Simulation summary

Within LAK, Sr$_2$YScAg$_2$S$_2$Se$_4$ in C2/m, no. 12 (remark: doubtful: it includes the strain energy of another functional's geometry) is found to have a mixing enthalpy with respect to Cmcm SrYAgSSe$_2$ and Cmcm SrScAgSSe$_2$ of 1.654 meV/atom.